First-principles data

According to DFT (r2SCAN), WH [P6_3/mmc] (remark: without LO-TO splitting) has a highest zone-center phonon of 1047 cm⁻¹.